First-principles data

Al2CuIr2CrZr2 (P-4m2) was studied in GGA-PBEsol, where its near-Fermi-level density of states (DOS, window half-width ≈ 0.4 eV) equals 0.503 states/eV per atom, its spin polarization ratio near the Fermi energy equals -35.00 % and its maximum spin magnetic moment on a single atom equals 1.779 μ_B.

Within GGA-PBEsol, Cu on the Rh site in RhNb (P4/mmm) (1 in 16) is found to have a near-Fermi-level density of states (DOS, window half-width ≈ 0.4 eV) of 0.846 states/eV per atom.

Within r2SCAN meta-GGA, Cu3SbSe4 (Pmn21) is found to have a near-Fermi-level density of states (DOS, window half-width ≈ 0.4 eV) of 0.329 states/eV per atom.

Within r2SCAN meta-GGA, NbTa4Ti2 (P-1) is found to have a near-Fermi-level density of states (DOS, window half-width ≈ 0.4 eV) of 1.316 states/eV per atom.

Au2CaGe2 (I4/mmm) was studied in HSE06 hybrid DFT, where its near-Fermi-level density of states (DOS, window half-width ≈ 0.4 eV) equals 0.262 states/eV per atom.

Within DFT-LDA, Ga6Cu5ScSi (P1) (far pair) is found to have a near-Fermi-level density of states (DOS, window half-width ≈ 0.4 eV) of 0.276 states/eV per atom.

CuNiIrBa (R3m) was studied in GGA-PBEsol, where its near-Fermi-level density of states (DOS, window half-width ≈ 0.4 eV) equals 0.853 states/eV per atom.

W on the Mo site in NiRu3Mo2 (P-6m2) (12.5% W) was studied in r2SCAN meta-GGA, where its near-Fermi-level density of states (DOS, window half-width ≈ 0.4 eV) equals 1.023 states/eV per atom, its spin polarization ratio near the Fermi energy equals -12.91 % and its maximum spin magnetic moment on a single atom equals 0.620 μ_B.